{"formula": "KAsF4", "sg": "C2, #5", "xc": "r2SCAN", "lattice constant b [Å]": 4.542, "lattice constant c [Å]": 6.099, "density [g/cm³]": 3.089, "mean distance to the nearest neighbour [Å]": 1.981, "β of the conventional cell [°]": 109.7, "longest distance from As to its first shell of neighbours [Å]": 1.932}
{"formula": "TeSe2", "sg": "C2, #5", "xc": "r2SCAN+D3(BJ)", "lattice constant b [Å]": 4.254, "lattice constant c [Å]": 5.331, "density [g/cm³]": 5.477, "mean distance to the nearest neighbour [Å]": 2.484, "β of the conventional cell [°]": 91.18, "shortest distance from Te to another atom [Å]": 2.605}